{"formula": "bare Cu(111) surface", "case": "N atom (in a molecule with no bond to the surface; bonded to 3 C) of intact adsorbed NEt3, coverage 1.14 per nm²", "xc": "r2SCAN+rVV10", "shortest bond length N-C [Å]": 1.44, "longest bond length N-C [Å]": 1.45, "height above the adsorbate-free surface's top heavy atom [Å]": 3.5}
{"formula": "(Al, Ta) co-doped monoclinic HfO2 (P21/c) with 6.25% Al and 6.25% Ta on the cation sites", "case": "clamped to the polar phase's (001) plane at -2% biaxial strain, in its own lowest orientation, one quasi-random Hf28Al2Ta2O64 cell", "xc": "r²SCAN", "remark": "not checked against measurements", "energy relative to the polar Pca21 film [meV per formula unit]": -53.0}
{"formula": "Si(001)/Si2N2O system", "case": "Si dangling bond (backed by three Si, a centre of the Pb family) near the interface, 0.8 Å into the Si from interface 1, total charge 0, reaction: Si• + HF → Si-F + H", "xc": "r2SCAN+rVV10", "remark": "one path at one site in one model; an end point may not be fully relaxed; not checked against measurements", "reaction energy from separated reactants to separated products [eV]": 0.39}
{"formula": "bare Ru(0001) surface", "case": "C atom (bonded to H and 2 C, and to Ru of the surface; one of 4 alike) of intact adsorbed RuCp2, coverage 0.99 per nm²", "xc": "r2SCAN ΔSCF on r2SCAN+rVV10 geometries", "remark": "not checked against measurements; partly dissociated, with a bond stretched by over 18%", "core-level C 1s binding-energy shift (relative to C bonded to H, 2 C and Ru in gaseous RuCp2, after adding the adsorbate-free surface's work function) [eV]": -0.93, "initial-state part of the C 1s shift (relative to C bonded to H, 2 C and Ru in gaseous RuCp2, after adding the adsorbate-free surface's work function) [eV]": 1.67, "final-state (screening) part of the C 1s shift (relative to C bonded to H, 2 C and Ru in gaseous RuCp2, after adding the adsorbate-free surface's work function) [eV]": -2.60}
{"formula": "clean iridium (111) surface", "case": "ordered monolayer of the amine C12H27N (R-NH2 → RNH2*, R = dodecyl), 4.49 molecules per nm², 2 per cell", "xc": "r2SCAN+rVV10 on rev-vdW-DF2 geometries", "remark": "not checked against measurements; a thicker slab probably binds a little more strongly", "reaction energy per molecule (from the uncoated surface and the gas, negative if favourable) [eV]": -2.14}
{"formula": "pristine Co(0001) surface", "case": "reaction NH3 → NH2* + H* (dissociative adsorption), 0.84 nm² cell", "xc": "transition-state theory on r2SCAN+rVV10", "remark": "this method missed its lab check on barriers", "log10 of the rate of crossing the barrier in s⁻¹ (from the gas at 1 Torr, per free site, 200 °C)": 2.5, "log10 of the rate of crossing the barrier in s⁻¹ (from the gas at 1 Torr, per free site, 300 °C)": 2.6, "log10 of the rate of crossing the barrier in s⁻¹ (from the gas at 1 Torr, per free site, 400 °C)": 2.6, "log10 of the rate constant of crossing the barrier in s⁻¹ (from the adsorbed state, 100 °C)": 0.4, "log10 of the rate constant of crossing the barrier in s⁻¹ (from the adsorbed state, 200 °C)": 2.9, "log10 of the rate constant of crossing the barrier in s⁻¹ (from the adsorbed state, 300 °C)": 4.6}
{"formula": "Lu-doped layered hexagonal GaN (33.3% of cation sites, layers held flat)", "case": "clamped to the wurtzite phase's (0001) plane at 0% biaxial strain, one quasi-random Ga32Lu16N48 cell", "xc": "r²SCAN", "remark": "not checked against measurements", "energy relative to the wurtzite film [meV per formula unit]": 342.3}
{"formula": "a-SiO2, 1.4 free OH per square nanometre", "case": "ligand transfer O* + SOBr2 → O-SOBr* + Br*, which hands Br to a top Si atom (originally bonded to 4 O), 1.45 nm² cell", "xc": "transition-state theory on HSE06-D3(BJ)//r2SCAN+rVV10", "remark": "not checked against measurements; a lower path may exist; one patch of a glass that a learned potential made; the barrier may be largely the molecule's release from another site; the site is in a strained three-membered ring; the surface is metastable, as it has a lower form", "log10 of the rate of crossing the barrier in s⁻¹ (from the gas at 1 Torr, per free site, 150 °C)": -13.0, "log10 of the rate of crossing the barrier in s⁻¹ (from the gas at 1 Torr, per free site, 250 °C)": -10.5, "log10 of the rate of crossing the barrier in s⁻¹ (from the gas at 1 Torr, per free site, 350 °C)": -8.9, "log10 of the rate constant of crossing the barrier in s⁻¹ (from the adsorbed state, 150 °C)": -9.6, "log10 of the rate constant of crossing the barrier in s⁻¹ (from the adsorbed state, 250 °C)": -5.3, "log10 of the rate constant of crossing the barrier in s⁻¹ (from the adsorbed state, 350 °C)": -2.3}
{"formula": "α-tellurium dioxide", "sg": "P41212", "case": "Gd_Te", "xc": "r2SCAN with HSE06 band edges", "remark": "the host's gap may be too narrow; the carriers probably lie mostly on the host's atoms; this method missed its lab check; 4f levels left out", "transition level above valence band (+2/+1) [eV]": 0.78, "transition level below conduction band (+2/+1) [eV]": 3.38, "transition level above valence band (+1/-1) [eV]": 1.00, "transition level below conduction band (+1/-1) [eV]": 3.16}
{"formula": "amorphous In-Ga oxide (In:Ga = 1:5)", "case": "Ga atom (bonded to 4 O at 1.83 to 1.92 Å), defect-free, quenched sample 4", "xc": "r2SCAN with semicore states", "remark": "such values missed their lab check; a learned potential made the glass", "quadrupole coupling C_Q of ⁷¹Ga [MHz]": 30.3}
{"formula": "bare C54-TiSi2(001)", "case": "C atom (bonded to 2 H, N and C; one of 6 alike) of intact adsorbed Ta(NtBu)(NEt2)3, coverage 0.64 per nm²", "xc": "PBEsol ΔSCF on r2SCAN+rVV10 geometries", "remark": "not checked against measurements; the thin slab distorts; the surface is metastable, as it has a lower form; partly dissociated, with a bond stretched by over 18%; at best metastable, as a reacted form is lower; a bond of the surface opens", "core-level C 1s binding-energy shift (relative to C bonded to 2 H, N and C in gaseous Ta(NtBu)(NEt2)3, a mean over 6 such atoms, after adding the adsorbate-free surface's work function) [eV]": -1.41}
{"formula": "monoclinic gallium oxide", "case": "Ca_Ga–V_O complex, on the Ga site with 4 O neighbours at a mean 1.84 Å and the O site with 3 Ga neighbours at a mean 1.91 Å, net spin 2 μB at charge +3 and 1 μB at charge +2", "xc": "HISS", "mass-weighted displacement ΔQ between the charge states (+3/+2) [amu^½ Å]": 3.03, "largest displacement of an atom between the charge states (+3/+2) [Å]": 0.25}
{"formula": "ordered Hf0.5Zr0.5O2", "sg": "Pc", "case": "Al_Zr–F_O complex, polar orthorhombic phase, Hf and Zr in alternate (001) planes, charge +1, spin 1/2, on the O site with 2 Hf and 1 Zr at a mean 2.11 Å, about C1 symmetry, nucleus: Hf with 7 O at 2.05 to 2.29 Å, 3.64 Å from the atom with the most spin", "xc": "HSE06", "remark": "a lower, rearranged state exists; the isotropic part lacks core polarization", "isotropic ¹⁷⁷Hf hyperfine coupling a [MHz]": -3.96, "axial ¹⁷⁷Hf hyperfine coupling b (A∥ = a + 2b) [MHz]": 0.33}
{"formula": "molybdenum mononitride", "sg": "Pnma", "case": "Sn_Mo", "xc": "r²SCAN", "remark": "not checked against measurements; the perfect host can distort, which makes this less sure", "solution energy (against bulk Sn and bulk Mo) [eV]": 4.15}
{"formula": "amorphous In-Zn-O with In:Zn = 1:3", "case": "hydroxyl's O at interstitial H (charge +1)", "xc": "r2SCAN with half a core hole", "remark": "such values missed their lab check; a learned potential made the glass; some sites include a lasting rearrangement of the glass", "centroid of the O K-edge absorption (over 528 to 548 eV, with 1 eV broadening, calibrated to ZnO's measured peak, mean over the 6 sites where it's bonded to 2 In and 1 Zn) [eV]": 539.94, "centroid of the O K-edge absorption (over 528 to 548 eV, with 1 eV broadening, calibrated to ZnO's measured peak, mean over the 4 sites where it's bonded to 1 In and 1 Zn) [eV]": 540.08, "centroid of the O K-edge absorption (over 528 to 548 eV, with 1 eV broadening, calibrated to ZnO's measured peak, mean over the 8 sites where it's bonded to 1 In and 2 Zn) [eV]": 539.93, "centroid of the O K-edge absorption (over 528 to 548 eV, with 1 eV broadening, calibrated to ZnO's measured peak, mean over the 12 sites where it's bonded to 3 Zn) [eV]": 540.17, "shift of the onset of the O K-edge absorption (relative to the same atom without the defect, mean over 31 sites) [eV]": 1.95, "shift of the onset of the O K-edge absorption (relative to the same atom without the defect, lowest of 31 sites) [eV]": 1.06}
{"formula": "tungsten carbide", "sg": "P-6m2", "case": "P_i, most stable site, P taken from PH3 with release of H2", "xc": "RPBE on rescaled r2SCAN geometries", "remark": "not checked against measurements; the small cell strains the interstitial, raising its energy", "solution energy (without zero-point energy) [eV]": 5.90, "solution energy (with zero-point energy from r2SCAN) [eV]": 5.77}